Computed values

Crystal  Symmetry  Functional  Energy released on H2 uptake [eV per molecule]  Gravimetric H2 uptake in the first step [%]
ScNi  Pm-3m  r2SCAN  1.85  0.97
NaCl-type ScSb  -  r2SCAN  0.11  1.81